DFT results

When the reaction Ru(tmm)(CO)3 → Ru(CO)3* + tmm* (Ru(tmm)(CO)3 = tricarbonyl(trimethylenemethane)ruthenium) at a full inhibitor layer of benzenethiol (bound by PhSH → C6H5S* + ½ H2; 5.4 per nm²), less one molecule per cell, on clean Cu(111) (1.48 nm² cell, gas at 10 Pa) is calculated with transition-state theory on r2SCAN+rVV10 (remark: not checked against measurements; a lower path may exist; from a constrained structure, not a true saddle; includes a rearrangement of the surface; the inhibitors move aside, over an unknown barrier; the top may be a constrained point on the way into the layer; with estimated vibrations), the log10(A / s⁻¹) for the reaction from the adsorbed state at 250 °C is 12.6, the log k (base 10, k in s⁻¹) for the surface reaction from the adsorbed state at 250 °C is -27.1 and the decadic logarithm of the reaction probability per incident molecule at 250 °C is -41.5. We ran transition-state theory on optB88-vdW//r2SCAN+rVV10 on the reaction ZrCp(NMe2)3 → C11H22N3Zr* + H* (by C-H scission; ZrCp(NMe2)3 = (cyclopentadienyl)tris(dimethylamido)zirconium) at a full inhibitor layer of (dimethylamino)trimethylsilane (bound by SiMe3(NMe2) → SiC5H14N* + ½ H2; 2.0 per nm²), less one molecule per cell, on bare W(110) (1.48 nm² cell, gas at 10 Pa) (remark: not checked against measurements; an unconfirmed saddle; assumes that the H is carried off; with estimated vibrations) and found that its log10 of the site-normalized net reaction rate in s⁻¹ at 150 °C, with competing channels neglected is 4.2, its log10 of the site-normalized net reaction rate in s⁻¹ at 250 °C, with competing channels neglected is 4.1 and its log10 of the site-normalized net reaction rate in s⁻¹ at 350 °C, with competing channels neglected is 4.0. We ran transition-state theory on optB88-vdW//r2SCAN+rVV10 on (cyclopentadienyl)tris(dimethylamido)zirconium adsorbed on a full inhibitor layer of (dimethylamino)trimethylsilane (bound by SiMe3(NMe2) + H* → SiC3H9* + C2H7N; 2.5 per nm²) on a-HfO2 (6.7 OH/nm²) (1.19 nm² cell, gas at 10 Pa) (remark: not checked against measurements; one patch of a glass that a learned potential made; with estimated vibrations) and found that its log10 of the equilibrium site occupancy (fraction of sites) by the intact molecule at 250 °C, neglecting reactions is -5.5. We ran rev-vdW-DF2//r2SCAN+rVV10 on H2 adsorbed on a full inhibitor layer of 1-hexyne (bound by BuCCH → C6H9* + ½ H2; 5.6 per nm²) on bare TiN(100) slab (1.78 nm² cell) (remark: r2SCAN+rVV10 missed its lab check on layers' densities and losses) and found that its adsorption energy for molecular (undissociated) adsorption, negative if favorable is -0.29 eV. We ran transition-state theory on HSE06-D3(BJ)//r2SCAN+rVV10 on tris(methylcyclopentadienyl)yttrium adsorbed on a full inhibitor layer of (dimethylamino)trimethylsilane (bound by SiMe3(NMe2) + H* → SiC3H9* + C2H7N; 2.8 per nm²) on a-SiO2 (4.1 OH/nm²) (1.45 nm² cell) (remark: not checked against measurements; one patch of a glass that a learned potential made; the slab has a lower form; with estimated vibrations) and found that its Arrhenius activation energy for molecular desorption (250 °C) is 0.70 eV, its log10(k_des/s⁻¹) for molecular desorption at 150 °C is 9.9, its log10(k_des/s⁻¹) for molecular desorption at 250 °C is 11.5 and its log10(k_des/s⁻¹) for molecular desorption at 350 °C is 12.6. When the reaction Rh(acac)3 → C15H20O6Rh* + H* (by C-H scission; Rh(acac)3 = tris(acetylacetonato)rhodium) on bare Ru(0001) (1.57 nm² cell) is calculated with RPBE//r2SCAN+rVV10 (remark: r2SCAN+rVV10 missed its lab check on barriers; crowded by its periodic images; the adsorbed molecule has a nearly broken bond), the E_TS − E_IS, with the adsorbed state as initial state (IS) is 0.35 eV. When the reaction InCp → In* + C5H5* (InCp = (cyclopentadienyl)indium) at a full inhibitor layer of butanethiol (bound by BuSH → C4H9S* + ½ H2; 5.9 per nm²) on clean Mo(110) (1.54 nm² cell, gas at 10 Pa) is calculated with transition-state theory on rev-vdW-DF2//r2SCAN+rVV10 (remark: not checked against measurements; a higher saddle may lie on the way; from a constrained structure, not a true saddle; other bonds change too; the inhibitors move aside, over an unknown barrier; the product can fall back, so it assumes a further step that takes 1 s; the top may be a constrained point on the way into the layer; with estimated vibrations), the log10 of the site-normalized net reaction rate in s⁻¹ at 150 °C, with competing channels neglected is -31.9, the log10 of the site-normalized net reaction rate in s⁻¹ at 250 °C, with competing channels neglected is -28.4 and the log10 of the site-normalized net reaction rate in s⁻¹ at 350 °C, with competing channels neglected is -26.0.